{"formula": "AuPdCa2", "sg": "Amm2", "xc": "DFT-PBEsol", "Poisson's ratio (Voigt–Reuss–Hill average)": 0.313, "longitudinal acoustic velocity (polycrystalline average) [km/s]": 3.541, "polycrystalline transverse sound velocity [km/s]": 1.846, "θD from the mean sound velocity [K]": 214.5}
{"formula": "ordered Mg0.5Cd0.5SnAs2", "sg": "I-4", "xc": "DFT-r2SCAN", "lowest zone-centre optic mode frequency (negative when imaginary) [cm^-1]": 54.44}
{"formula": "ZnNiSc2", "sg": "Amm2", "xc": "r²SCAN+rVV10", "average volume per atom [A^3/atom]": 17.5}
{"formula": "CuAu2SbSe4", "sg": "I-42m", "xc": "BEEF-vdW", "E_form [eV/atom]": -0.02}